* chalcopyrite copper gallium telluride, n-type carriers: r2SCAN+SOC (remark: The undoped crystal's own electrons and holes change the coefficient by 10 μV/K or more up to 10¹⁸ per cm³ at 900 K, and the second set's often at heavier doping and lower temperature too. Those values hang on the gap, and on giving electrons and holes the same relaxation time. r2SCAN usually makes a gap too narrow. HSE06 gives these bands a gap of 1.18 eV) thermopower S with 1e+18 carriers/cm³ at 900 K -369 μV K⁻¹, thermopower S with 1e+19 carriers/cm³ at 900 K -402 μV K⁻¹, thermopower S with 1e+20 carriers/cm³ at 900 K -241 μV K⁻¹, thermopower S with 1e+21 carriers/cm³ at 900 K -108 μV K⁻¹
* TiCoAs in #62, holes in the valence band: r2SCAN+SOC (remark: The undoped crystal's own electrons and holes change the coefficient by 10 μV/K or more up to 10²¹ per cm³ at 300 K, up to 10²¹ at 600 K and up to 10²¹ at 900 K, and the second set's often at heavier doping and lower temperature too. Those values, of which some even have their sign reversed, hang on the overlap, and on giving electrons and holes the same relaxation time. r2SCAN can close a real gap. HSE06 gives these bands no gap) thermopower S with 1e+18 carriers/cm³ at 900 K -8 μV K⁻¹, thermopower S with 1e+19 carriers/cm³ at 900 K -7 μV K⁻¹, thermopower S with 1e+20 carriers/cm³ at 900 K -5 μV K⁻¹, thermopower S with 1e+21 carriers/cm³ at 900 K 24 μV K⁻¹
* SrAl2O(BO3)2 in R-3c, electrons: r2SCAN+SOC thermopower S with 1e+18 carriers/cm³ at 900 K -553 μV K⁻¹, thermopower S with 1e+19 carriers/cm³ at 900 K -356 μV K⁻¹, thermopower S with 1e+20 carriers/cm³ at 900 K -170 μV K⁻¹
* Sb2S3 in P21/m, electrons: HSE06+SOC thermopower S with 1e+18 carriers/cm³ at 900 K -646 μV K⁻¹, thermopower S with 1e+19 carriers/cm³ at 900 K -449 μV K⁻¹, thermopower S with 1e+20 carriers/cm³ at 900 K -256 μV K⁻¹, thermopower S with 1e+21 carriers/cm³ at 900 K -98 μV K⁻¹
* KSc2F7 in Cmmm, electrons: HSE06+SOC thermopower S with 1e+18 carriers/cm³ at 900 K -785 μV K⁻¹, thermopower S with 1e+19 carriers/cm³ at 900 K -587 μV K⁻¹, thermopower S with 1e+20 carriers/cm³ at 900 K -390 μV K⁻¹, thermopower S with 1e+21 carriers/cm³ at 900 K -203 μV K⁻¹
* RbZn₄P₃ in #123, n-type carriers: HSE06+SOC thermopower S with 1e+18 carriers/cm³ at 900 K -476 μV K⁻¹, thermopower S with 1e+19 carriers/cm³ at 900 K -316 μV K⁻¹, thermopower S with 1e+20 carriers/cm³ at 900 K -125 μV K⁻¹
* Cd₅OS₄ in #119, n-type carriers: r2SCAN+SOC thermopower S with 1e+18 carriers/cm³ at 900 K -400 μV K⁻¹, thermopower S with 1e+19 carriers/cm³ at 900 K -212 μV K⁻¹, thermopower S with 1e+20 carriers/cm³ at 900 K -75 μV K⁻¹
* TlPd₃O₄ in #225, holes in the valence band: r2SCAN+SOC (remark: The undoped crystal's own electrons and holes change the coefficient by 10 μV/K or more up to 10¹⁸ per cm³ at 900 K, and the second set's often at heavier doping and lower temperature too. Those values hang on the gap, and on giving electrons and holes the same relaxation time. r2SCAN usually makes a gap too narrow. HSE06 gives these bands a gap of 1.96 eV) thermopower S with 1e+18 carriers/cm³ at 900 K 644 μV K⁻¹, thermopower S with 1e+19 carriers/cm³ at 900 K 559 μV K⁻¹, thermopower S with 1e+20 carriers/cm³ at 900 K 363 μV K⁻¹, thermopower S with 1e+21 carriers/cm³ at 900 K 172 μV K⁻¹
* trigonal yttrium oxysulphide, n-type carriers: r2SCAN+SOC thermopower S with 1e+18 carriers/cm³ at 900 K -656 μV K⁻¹, thermopower S with 1e+19 carriers/cm³ at 900 K -458 μV K⁻¹, thermopower S with 1e+20 carriers/cm³ at 900 K -265 μV K⁻¹, thermopower S with 1e+21 carriers/cm³ at 900 K -111 μV K⁻¹
* Mg4P6N12S in I-43m, electrons: r2SCAN+SOC thermopower S with 1e+18 carriers/cm³ at 900 K -548 μV K⁻¹, thermopower S with 1e+19 carriers/cm³ at 900 K -351 μV K⁻¹, thermopower S with 1e+20 carriers/cm³ at 900 K -169 μV K⁻¹, thermopower S with 1e+21 carriers/cm³ at 900 K -79 μV K⁻¹
* Ru₂VGa in #225, holes in the valence band: r2SCAN+SOC (remark: The undoped crystal's own electrons and holes change the coefficient by 10 μV/K or more up to 10²¹ per cm³ at 300 K, up to 10²¹ at 600 K and up to 10²¹ at 900 K, and the second set's often at heavier doping and lower temperature too. Those values hang on the overlap, and on giving electrons and holes the same relaxation time. HSE06 gives these bands no gap) thermopower S with 1e+18 carriers/cm³ at 900 K 5 μV K⁻¹, thermopower S with 1e+19 carriers/cm³ at 900 K 5 μV K⁻¹, thermopower S with 1e+20 carriers/cm³ at 900 K 6 μV K⁻¹, thermopower S with 1e+21 carriers/cm³ at 900 K 17 μV K⁻¹
* SmIrSi3 in I4mm, electrons: r2SCAN+SOC (remark: The undoped crystal's own electrons and holes change the coefficient by 10 μV/K or more up to 10²¹ per cm³ at 300 K, up to 10²¹ at 600 K and up to 10²¹ at 900 K, and the second set's often at heavier doping and lower temperature too. Those values, of which some even have their sign reversed, hang on the overlap, and on giving electrons and holes the same relaxation time. In the DFT code and without spin-orbit coupling, HSE06 gives these bands no gap) thermopower S with 1e+18 carriers/cm³ at 900 K 5 μV K⁻¹, thermopower S with 1e+19 carriers/cm³ at 900 K 5 μV K⁻¹, thermopower S with 1e+20 carriers/cm³ at 900 K 5 μV K⁻¹, thermopower S with 1e+21 carriers/cm³ at 900 K 3 μV K⁻¹
* ordered BaTe₀.₂S₀.₈ in #12, n-type carriers: HSE06+SOC thermopower S with 1e+18 carriers/cm³ at 900 K -640 μV K⁻¹, thermopower S with 1e+19 carriers/cm³ at 900 K -442 μV K⁻¹, thermopower S with 1e+20 carriers/cm³ at 900 K -248 μV K⁻¹, thermopower S with 1e+21 carriers/cm³ at 900 K -80 μV K⁻¹
* MgAs2 in I4122, holes: r2SCAN+SOC thermopower S with 1e+18 carriers/cm³ at 900 K 584 μV K⁻¹, thermopower S with 1e+19 carriers/cm³ at 900 K 390 μV K⁻¹, thermopower S with 1e+20 carriers/cm³ at 900 K 218 μV K⁻¹, thermopower S with 1e+21 carriers/cm³ at 900 K 134 μV K⁻¹
* Li₂HfO₃ (lithium hafnate) in #15, holes in the valence band: HSE06+SOC thermopower S with 1e+18 carriers/cm³ at 900 K 835 μV K⁻¹, thermopower S with 1e+19 carriers/cm³ at 900 K 636 μV K⁻¹, thermopower S with 1e+20 carriers/cm³ at 900 K 440 μV K⁻¹, thermopower S with 1e+21 carriers/cm³ at 900 K 253 μV K⁻¹
* YScO3 in P63/mmc, electrons: r2SCAN+SOC thermopower S with 1e+18 carriers/cm³ at 900 K -729 μV K⁻¹, thermopower S with 1e+19 carriers/cm³ at 900 K -531 μV K⁻¹, thermopower S with 1e+20 carriers/cm³ at 900 K -332 μV K⁻¹, thermopower S with 1e+21 carriers/cm³ at 900 K -137 μV K⁻¹
* CuGeON in #26, holes in the valence band: r2SCAN+SOC (remark: The undoped crystal's own electrons and holes change the coefficient by 10 μV/K or more up to 10¹⁸ per cm³ at 900 K, and the second set's often at heavier doping and lower temperature too. Those values hang on the gap, and on giving electrons and holes the same relaxation time. r2SCAN usually makes a gap too narrow. HSE06 gives these bands a gap of 2.30 eV) thermopower S with 1e+18 carriers/cm³ at 900 K 675 μV K⁻¹, thermopower S with 1e+19 carriers/cm³ at 900 K 500 μV K⁻¹, thermopower S with 1e+20 carriers/cm³ at 900 K 303 μV K⁻¹, thermopower S with 1e+21 carriers/cm³ at 900 K 122 μV K⁻¹
* cubic La2O3 in Ia-3, holes: r2SCAN+SOC thermopower S with 1e+18 carriers/cm³ at 900 K 809 μV K⁻¹, thermopower S with 1e+19 carriers/cm³ at 900 K 611 μV K⁻¹, thermopower S with 1e+20 carriers/cm³ at 900 K 413 μV K⁻¹, thermopower S with 1e+21 carriers/cm³ at 900 K 223 μV K⁻¹
* Sr₂LaNbO₆ in #14, holes in the valence band: HSE06+SOC (remark: The holes are so heavy that they may hop rather than move in bands, which the calculation assumes) thermopower S with 1e+18 carriers/cm³ at 900 K 850 μV K⁻¹, thermopower S with 1e+19 carriers/cm³ at 900 K 652 μV K⁻¹, thermopower S with 1e+20 carriers/cm³ at 900 K 453 μV K⁻¹, thermopower S with 1e+21 carriers/cm³ at 900 K 254 μV K⁻¹
* SrMgP₂O₇ (strontium magnesium pyrophosphate) in #14, holes in the valence band: HSE06+SOC (remark: The holes are so heavy that they may hop rather than move in bands, which the calculation assumes) thermopower S with 1e+18 carriers/cm³ at 900 K 835 μV K⁻¹, thermopower S with 1e+19 carriers/cm³ at 900 K 637 μV K⁻¹, thermopower S with 1e+20 carriers/cm³ at 900 K 438 μV K⁻¹, thermopower S with 1e+21 carriers/cm³ at 900 K 239 μV K⁻¹
* Cu₂SiSe₃ in #36, n-type carriers: r2SCAN+SOC (remark: The undoped crystal's own electrons and holes change the coefficient by 10 μV/K or more up to 10¹⁸ per cm³ at 900 K, and the second set's often at heavier doping and lower temperature too. Those values hang on the gap, and on giving electrons and holes the same relaxation time. r2SCAN usually makes a gap too narrow. HSE06 gives these bands a gap of 1.68 eV) thermopower S with 1e+18 carriers/cm³ at 900 K -539 μV K⁻¹, thermopower S with 1e+19 carriers/cm³ at 900 K -425 μV K⁻¹, thermopower S with 1e+20 carriers/cm³ at 900 K -252 μV K⁻¹, thermopower S with 1e+21 carriers/cm³ at 900 K -105 μV K⁻¹
* BaHfN2 in P4/nmm, electrons: HSE06+SOC thermopower S with 1e+18 carriers/cm³ at 900 K -572 μV K⁻¹, thermopower S with 1e+19 carriers/cm³ at 900 K -374 μV K⁻¹, thermopower S with 1e+20 carriers/cm³ at 900 K -186 μV K⁻¹, thermopower S with 1e+21 carriers/cm³ at 900 K -83 μV K⁻¹
* LaPS in #62, n-type carriers: HSE06+SOC thermopower S with 1e+18 carriers/cm³ at 900 K -378 μV K⁻¹, thermopower S with 1e+19 carriers/cm³ at 900 K -297 μV K⁻¹, thermopower S with 1e+20 carriers/cm³ at 900 K -129 μV K⁻¹
* Ba₆Sc₂W₃O₁₈ in #166, n-type carriers: r2SCAN+SOC thermopower S with 1e+18 carriers/cm³ at 900 K -779 μV K⁻¹, thermopower S with 1e+19 carriers/cm³ at 900 K -581 μV K⁻¹, thermopower S with 1e+20 carriers/cm³ at 900 K -382 μV K⁻¹, thermopower S with 1e+21 carriers/cm³ at 900 K -177 μV K⁻¹
* TiAsTe in #71, n-type carriers: r2SCAN+SOC (remark: The undoped crystal's own electrons and holes change the coefficient by 10 μV/K or more up to 10²⁰ per cm³ at 300 K, up to 10²¹ at 600 K and up to 10²¹ at 900 K, and the second set's often at heavier doping and lower temperature too. Those values, of which some even have their sign reversed, hang on the overlap, and on giving electrons and holes the same relaxation time. r2SCAN can close a real gap. HSE06 gives these bands no gap) thermopower S with 1e+18 carriers/cm³ at 900 K -22 μV K⁻¹, thermopower S with 1e+19 carriers/cm³ at 900 K -23 μV K⁻¹, thermopower S with 1e+20 carriers/cm³ at 900 K -30 μV K⁻¹, thermopower S with 1e+21 carriers/cm³ at 900 K -71 μV K⁻¹
* YIn(PO₄)₂ in #119, n-type carriers: r2SCAN+SOC thermopower S with 1e+18 carriers/cm³ at 900 K -562 μV K⁻¹, thermopower S with 1e+19 carriers/cm³ at 900 K -366 μV K⁻¹, thermopower S with 1e+20 carriers/cm³ at 900 K -181 μV K⁻¹, thermopower S with 1e+21 carriers/cm³ at 900 K -66 μV K⁻¹
* NbVO5 in Pnma, holes: HSE06+SOC thermopower S with 1e+18 carriers/cm³ at 900 K 787 μV K⁻¹, thermopower S with 1e+19 carriers/cm³ at 900 K 589 μV K⁻¹, thermopower S with 1e+20 carriers/cm³ at 900 K 391 μV K⁻¹, thermopower S with 1e+21 carriers/cm³ at 900 K 196 μV K⁻¹
* HgCdO2 in R-3m, electrons: HSE06+SOC thermopower S with 1e+18 carriers/cm³ at 900 K -511 μV K⁻¹, thermopower S with 1e+19 carriers/cm³ at 900 K -315 μV K⁻¹, thermopower S with 1e+20 carriers/cm³ at 900 K -139 μV K⁻¹
* MgB12C2 in Imma, holes: HSE06+SOC thermopower S with 1e+18 carriers/cm³ at 900 K 754 μV K⁻¹, thermopower S with 1e+19 carriers/cm³ at 900 K 556 μV K⁻¹, thermopower S with 1e+20 carriers/cm³ at 900 K 363 μV K⁻¹, thermopower S with 1e+21 carriers/cm³ at 900 K 192 μV K⁻¹
* TlH₂PO₃ (thallium dihydrogen phosphite) in #33, holes in the valence band: r2SCAN+SOC thermopower S with 1e+18 carriers/cm³ at 900 K 755 μV K⁻¹, thermopower S with 1e+19 carriers/cm³ at 900 K 557 μV K⁻¹, thermopower S with 1e+20 carriers/cm³ at 900 K 358 μV K⁻¹, thermopower S with 1e+21 carriers/cm³ at 900 K 157 μV K⁻¹
* Ba2NF in R-3m, holes: HSE06+SOC thermopower S with 1e+18 carriers/cm³ at 900 K 884 μV K⁻¹, thermopower S with 1e+19 carriers/cm³ at 900 K 686 μV K⁻¹, thermopower S with 1e+20 carriers/cm³ at 900 K 487 μV K⁻¹, thermopower S with 1e+21 carriers/cm³ at 900 K 290 μV K⁻¹
* LiCdBO₃ (lithium cadmium borate) in #2, n-type carriers: r2SCAN+SOC thermopower S with 1e+18 carriers/cm³ at 900 K -544 μV K⁻¹, thermopower S with 1e+19 carriers/cm³ at 900 K -347 μV K⁻¹, thermopower S with 1e+20 carriers/cm³ at 900 K -164 μV K⁻¹